According to r2SCAN ΔSCF on r2SCAN+rVV10 geometries, an N atom (in C8H25N4Zr; bonded to H, 2 C and Zr; donating an H bond to O) of reacted Zr(NMe2)4 (turned into C8H25N4Zr (with H from the slab, on Hf and O)) on amorphous HfO2 with 6.7 OH groups/nm² (adsorbed at a surface density of 0.84 × 10¹⁴ per cm²) (remark: not checked against measurements; one small patch, and a learned potential made the glass; other products may be lower) has a N 1s BE shift vs. N bonded to 2 C and Zr in TDMAZ vapor of 1.43 eV, an initial-state ΔBE of N 1s (reference: N bonded to 2 C and Zr in Zr(NMe2)4 vapor) of 1.81 eV and a final-state (screening) part of the N 1s shift (relative to N bonded to 2 C and Zr in gaseous Zr(NMe2)4) of -0.38 eV.
At the RPBE ΔSCF on r2SCAN+rVV10 geometries level, an N atom (in C6H18HfN3; bonded to 2 C and Hf; one of 3 alike) of the adsorbed product of the step O-H* + Hf(NMe2)4 → O-Hf(NMe2)3* + HNMe2 on O-terminated TiN(111) (1 ML of O on the sites of the next N layer, with H on one third of the O atoms) (adsorbed at a surface density of 1.08 × 10¹⁴ per cm²) (remark: not checked against measurements; an idealized termination; the product may have lower forms; the hole is probably overscreened in this small cell) shows a BE(N 1s) + Φ(adsorbate-free surface) − BE(N 1s, N bonded to 2 C and Hf in Hf(NMe2)4 gas) of -0.80 eV.